Simulation summary

Ti(NMe2)4 adsorbed on fluorinated bixbyite Y2O3(111), with 3.1 bridging F per nm², coverage 0.52 per nm², intact by HSE06-D3//r²SCAN+rVV10 (remark: not checked against measurements) -> E<sub>slab</sub>+ads − E<sub>slab</sub> − E<sub>ads</sub>,free -2.21 eV
acetylacetone (enol) adsorbed on bare tetragonal SrTiO3(001), TiO2-ended, adsorbed as the whole molecule, 0.83 per square nanometre by rev-vdW-DF2//r²SCAN+rVV10 (remark: the real surface's reconstruction is left out; at best metastable, as a reacted form is lower in r2SCAN+rVV10) -> E<sub>slab</sub>+ads − E<sub>slab</sub> − E<sub>ads</sub>,free -1.25 eV